Task: estimate the BEEF-vdW result for AsCa2ClI2Mg [Pm] (remark: doubtful).
Answer: hole mass (harmonic mean over directions) 1.236 m_e

Task: estimate the TASK result for monoclinic PbLi$_2$K$_2$O$_4$ [No. 12] (remark: doubtful).
Answer: hole mass (harmonic mean over directions) 2.080 m_e

Q: What does MS0 give for trigonal Cu$_3$RbSSe [No. 156]?
A: The hole mass (harmonic mean over directions) is 0.606 m_e.

Task: estimate the GGA-PBEsol result for rhombohedral Nb$_3$HfS$_6$ [No. 148].
Answer: hole mass (harmonic mean over directions) 2.252 m_e, shear modulus (Hill average) 45.73 GPa, Young's modulus (Hill average) 111.7 GPa, elastic constant C11 110.8 GPa and elastic constant C12 29.13 GPa

Q: What does r2SCAN+rVV10 give for monoclinic AlTlSSe [No. 6]?
A: The hole mass (harmonic mean over directions) is 0.305 m_e.

Task: estimate the mTASK result for trigonal Zn$_2$NaCsP$_2$ [No. 164].
Answer: hole mass (harmonic mean over directions) 0.256 m_e

Q: What does r²SCAN give for AsBa2Cl2SbSr2 [P2/m] (remark: doubtful)?
A: The hole mass (harmonic mean over directions) is 0.694 m_e.

Task: estimate the GGA-PBEsol result for cubic perovskite HgCsF$_3$ (-3.6% biaxial strain in the (111) plane, other dimensions held) (remark: doubtful).
Answer: hole mass (harmonic mean over directions) 0.798 m_e

Q: What does r2SCAN+D4 give for GaAsS4 [I-4] (remark: doubtful)?
A: The hole mass (harmonic mean over directions) is 0.904 m_e.

Q: What does mTASK give for Zn3Al2Te6 [R3]?
A: The hole mass (harmonic mean over directions) is 0.628 m_e.

Q: What does r2SCAN+D3(BJ) give for orthorhombic RhZnScO$_4$ [No. 74]?
A: The hole mass (harmonic mean over directions) is 1.870 m_e.

Q: What does EV93 give for tetragonal SnMgCuAgTe$_4$ [No. 82]?
A: The hole mass (harmonic mean over directions) is 0.204 m_e.

Task: estimate the GGA-PBEsol result for tetragonal GaBa$_2$O$_3$Br [No. 129].
Answer: hole mass (harmonic mean over directions) 1.820 m_e, shear modulus (Hill average) 29.20 GPa, Young's modulus (Hill average) 71.19 GPa, elastic constant C11 110.9 GPa and elastic constant C12 68.58 GPa

Task: estimate the GGA-PBEsol result for hexagonal CdCaAsH [No. 186].
Answer: hole mass (harmonic mean over directions) 0.413 m_e, shear modulus (Hill average) 33.41 GPa, Young's modulus (Hill average) 82.30 GPa, elastic constant C11 102.0 GPa and elastic constant C12 34.40 GPa

Q: What does GGA-PBEsol give for RbKTl2Br3Cl [Pm] (remark: doubtful)?
A: The hole mass (harmonic mean over directions) is 1.148 m_e.

Task: estimate the r²SCAN result for orthorhombic NbTaNa$_2$O$_6$ [No. 44] (remark: doubtful).
Answer: hole mass (harmonic mean over directions) 1.635 m_e

Q: What does GGA-PBEsol give for monoclinic Zn$_2$Si$_2$PSb$_3$ [No. 5]?
A: The hole mass (harmonic mean over directions) is 0.134 m_e, the shear modulus (Hill average) is 36.06 GPa, the Young's modulus (Hill average) is 91.00 GPa, the Poisson's ratio (Hill average) is 0.262 and the longitudinal speed of sound in a polycrystal is 4.772 km/s.

Task: estimate the GGA-PBEsol result for tetragonal NbTaAu$_5$AgS$_8$ [No. 115].
Answer: hole mass (harmonic mean over directions) 0.503 m_e, shear modulus (Hill average) 19.90 GPa, Young's modulus (Hill average) 51.15 GPa, elastic constant C11 68.46 GPa, elastic constant C12 37.67 GPa and elastic constant C13 17.26 GPa

Q: What does GGA-PBEsol give for Rb2NaAgTiS4 [C222]?
A: The hole mass (harmonic mean over directions) is 1.092 m_e, the shear modulus (Hill average) is 9.84 GPa, the Young's modulus (Hill average) is 25.54 GPa, the Poisson's ratio (Hill average) is 0.298 and the longitudinal speed of sound in a polycrystal is 3.269 km/s.

Task: estimate the r2SCAN+D4 result for monoclinic Ca$_6$S$_5$ [No. 12] (remark: doubtful).
Answer: hole mass (harmonic mean over directions) 2.191 m_e

Q: What does r2SCAN+D4 give for LiAlS2 [P63/mmc]?
A: The hole mass (harmonic mean over directions) is 0.842 m_e.

Q: What does GGA-PBEsol give for tetragonal Ag$_2$KPO$_4$ [No. 121]?
A: The hole mass (harmonic mean over directions) is 1.090 m_e.

Q: What does HSE give for triclinic SnCoCl$_4$F$_2$ [No. 2] (remark: doubtful)?
A: The hole mass (harmonic mean over directions) is 3.799 m_e.

Task: estimate the r2SCAN+rVV10 result for monoclinic ordered Sn$_{0.75}$Ge$_{0.25}$Se [No. 8].
Answer: hole mass (harmonic mean over directions) 1.033 m_e, highest zone-centre vibration of the computed cell 232.9 cm⁻¹ and energy of mixing from GeSe and SnSe in the I4/m structure 5.745 meV/atom

Task: estimate the GFN1-xTB (tight binding) result for tetragonal ordered Ge$_{0.2}$Si$_{0.8}$C [No. 119] (remark: doubtful).
Answer: hole mass (harmonic mean over directions) 0.720 m_e

Q: What does r²SCAN give for rhombohedral BiK$_3$F$_6$ [No. 146] (remark: doubtful)?
A: The hole mass (harmonic mean over directions) is 7.018 m_e.

Q: What does MGGAC give for rhombohedral LaLiNBr [No. 160]?
A: The hole mass (harmonic mean over directions) is 1.177 m_e.

Task: estimate the vdW-DF-cx result for monoclinic SrN$_3$I [No. 11] (remark: doubtful).
Answer: hole mass (harmonic mean over directions) 0.761 m_e

Task: estimate the vdW-DF3-opt1 result for cubic Na$_2$RbAs [No. 225].
Answer: hole mass (harmonic mean over directions) 0.173 m_e, shear modulus (Hill average) 12.29 GPa, Young's modulus (Hill average) 31.26 GPa, elastic constant C11 42.06 GPa and elastic constant C12 13.17 GPa

Q: What does GGA-PBEsol give for monoclinic Al$_3$In$_2$As$_4$Sb [No. 8]?
A: The hole mass (harmonic mean over directions) is 0.128 m_e, the shear modulus (Hill average) is 31.60 GPa, the Young's modulus (Hill average) is 80.88 GPa, the Poisson's ratio (Hill average) is 0.280 and the Vickers hardness (empirical estimate) is 4.772 GPa.

Q: What does TASK give for Li2CuAs [F-43m]?
A: The hole mass (harmonic mean over directions) is 0.223 m_e.

Q: What does rVV10 give for trigonal NiPb$_2$F$_6$ [No. 147]?
A: The hole mass (harmonic mean over directions) is 5.015 m_e, the shear modulus (Hill average) is 27.85 GPa, the Young's modulus (Hill average) is 74.49 GPa, the elastic constant C11 is 110.2 GPa, the elastic constant C12 is 56.09 GPa and the elastic constant C13 is 61.20 GPa.